Simulation summary

We ran r2SCAN with spin–orbit coupling on Pb6SeS5 (C2/m, #12) and found that its valence spin splitting is 0.00 meV, its valence spin splitting coefficient α is 0.00 eV Å, its conduction spin splitting is 0.00 meV and its conduction spin splitting coefficient α is 0.00 eV Å.
When Li3CuHf2Se6 (C2/m) is calculated with r2SCAN with spin–orbit coupling, the valence spin splitting is 0.00 meV, the valence spin splitting coefficient α is 0.00 eV Å, the conduction spin splitting is 0.00 meV and the conduction spin splitting coefficient α is 0.00 eV Å.
We ran r2SCAN with spin–orbit coupling on C18H12BrNO3 (P1, #1) and found that its valence spin splitting is 0.00 meV and its conduction spin splitting is 0.00 meV.
We ran r2SCAN with spin–orbit coupling on KPb2CuF8 (P-1, #2) and found that its valence spin splitting is 0.00 meV, its valence spin splitting coefficient α is 0.00 eV Å, its conduction spin splitting is 0.00 meV and its conduction spin splitting coefficient α is 0.00 eV Å.
We ran r2SCAN with spin–orbit coupling on CaRhIO6 (P-31c, #163) and found that its valence spin splitting is 0.00 meV, its valence spin splitting coefficient α is 0.00 eV Å, its conduction spin splitting is 0.00 meV and its conduction spin splitting coefficient α is 0.00 eV Å.
When SrAs2S4 (Cc, #9) is calculated with r2SCAN with spin–orbit coupling, the valence spin splitting is 2 meV and the conduction spin splitting is 33 meV.
When titanyl fluoride (P4/mmm, #123) is calculated with r2SCAN with spin–orbit coupling, the valence spin splitting is 0.00 meV, the valence spin splitting coefficient α is 0.00 eV Å, the conduction spin splitting is 0.00 meV and the conduction spin splitting coefficient α is 0.00 eV Å.
We ran r2SCAN with spin–orbit coupling on AgBiP2O7 (P21/c, #14) and found that its valence spin splitting is 0.00 meV, its valence spin splitting coefficient α is 0.00 eV Å, its conduction spin splitting is 0.00 meV and its conduction spin splitting coefficient α is 0.00 eV Å.
We ran r2SCAN with spin–orbit coupling on Ba3UN4 (Fmm2) and found that its valence spin splitting is 0.00 meV, its valence spin splitting coefficient α is 0.17 eV Å, its conduction spin splitting is 31 meV and its conduction spin splitting coefficient α is 0.23 eV Å.
When C6H3CsN2O6 (P-1) is calculated with r2SCAN with spin–orbit coupling, the valence spin splitting is 0.00 meV, the valence spin splitting coefficient α is 0.00 eV Å, the conduction spin splitting is 0.00 meV and the conduction spin splitting coefficient α is 0.00 eV Å.
When In2SnSe3 (P21/m, #11) is calculated with r2SCAN with spin–orbit coupling, the valence spin splitting is 0.00 meV, the valence spin splitting coefficient α is 0.00 eV Å, the conduction spin splitting is 0.00 meV and the conduction spin splitting coefficient α is 0.00 eV Å.
When C10H10N4S (P-1, #2) is calculated with r2SCAN with spin–orbit coupling, the valence spin splitting is 0.00 meV, the valence spin splitting coefficient α is 0.00 eV Å, the conduction spin splitting is 0.00 meV and the conduction spin splitting coefficient α is 0.00 eV Å.